Within DFT-r2SCAN, an In atom (bonded to 6 O; 3.40 Å from the defect) at an O vacancy (charge 0; the missing O was bonded to 2 In and 1 Ga; nearest metals In at 1.5 Å, In at 1.6 Å, Ga at 2.9 Å, Ga at 3.1 Å and In at 3.4 Å) in amorphous InGaZnO_x (In/Ga/Zn molar ratio 3/1/2) (remark: such values missed their lab check, which had only other elements; a learned potential made the glass; it may ionize in a larger cell; includes a lasting rearrangement of the glass) is found to have a quadrupole coupling C_Q of ¹¹⁵In of 228 MHz and a field-gradient asymmetry η of 0.23.

Within r2SCAN with semicore states, an In atom (bonded to 5 O at 2.09 to 2.17 Å) in amorphous InGaZnO4 of low density (5.24 g/cm³) (defect-free, quenched sample 6) (remark: such values missed their lab check, which had only other elements; a learned potential made the glass) is found to have a quadrupole coupling C_Q of ¹¹⁵In of -129 MHz.

An In atom (with a share of the trapped electrons; neighbours O at 2.15, 2.19, 2.41, 2.41 and 2.47 Å; nearest metal In at 2.86 Å; 1.87 Å from the defect) at an O vacancy (charge 0; the missing O was bonded to 3 In and 1 Ga; nearest metals In at 1.5 Å, In at 1.9 Å, Ga at 2.4 Å, In at 2.8 Å and Zn at 3.2 Å) in amorphous InGaZnO_x (In/Ga/Zn molar ratio 2/1/1) was studied in LAK on r2SCAN geometries (remark: such values missed their lab check, which had only other elements; a learned potential made the glass; includes a lasting rearrangement of the glass), where its quadrupole coupling C_Q of ¹¹⁵In equals -358 MHz and its field-gradient asymmetry η equals 0.41.

Within DFT-r2SCAN, an In atom (bonded to 6 O; 2.66 Å from the defect) at interstitial H (charge -1; as a hydroxyl; nearest metals In at 2.6 Å, Ga at 2.7 Å, In at 2.7 Å, In at 2.7 Å and In at 2.8 Å) in amorphous InGaZnO_x (In/Ga/Zn molar ratio 10/1/1) (remark: such values missed their lab check, which had only other elements; a learned potential made the glass; it may ionize in a larger cell; metals trap two of the electrons, and in HSE06 such forms are almost never as stable as charge +1) is found to have a quadrupole coupling C_Q of ¹¹⁵In of 202 MHz and a field-gradient asymmetry η of 0.79.